Computed values

When ScNbO4 (C2/m) is calculated with DFT-PBEsol, the volume is 13.6 Å³/atom. When Mg2PdGa3(10-10) (P63/mmc) (9.0 Å thick film) is calculated with r2SCAN+D3(BJ) (remark: doubtful: it includes the strain energy of another functional's geometry), the surface energy is 1.00 J/m2.